DFT results

Within r²SCAN, RhMgCsF6 [Imma] is found to have a field gradient Vzz (Cs) of 1.05 ×10²¹ V/m², a field gradient's asymmetry (Cs) of 0.44, a quadrupole coupling size (Cs) of 0.087 MHz, a highest NQR line (Cs) of 0.018 MHz, a field gradient Vzz (Mg) of -1.50 ×10²¹ V/m² and a field gradient's asymmetry (Mg) of 0.06.
Within r²SCAN, Y2Ni2Cu [C2/c] is found to have a field gradient Vzz (Y) of 5.75 ×10²¹ V/m², a field gradient's asymmetry (Y) of 0.36, a field gradient Vzz (Ni) of 4.86 ×10²¹ V/m², a field gradient's asymmetry (Ni) of 0.43, a quadrupole coupling size (Ni) of 19.0 MHz and a highest NQR line (Ni) of 9.81 MHz.